1. thermal ALD of Ir on Ir(211) from Ir(MeCp)(chd), then NH3, doses: 10 Pa for 2 s then 100 Pa for 10 s, with 5 s purges, chd: 1,3-cyclohexadiene: a mean-field microkinetic model on RPBE//rev-vdW-DF2 (worse than guessing on published processes) (remark: this model missed its lab check; every site acts as a step edge in the model; the precursor already loosens a ligand as it lands; the model has no sink for the precursor's carbon, so any that stays limits growth; self-limited growth) net growth per cycle of iridium at a deposition temperature of 300 °C 4.0 atoms/nm², net growth per cycle of iridium at a deposition temperature of 400 °C 2.2 atoms/nm²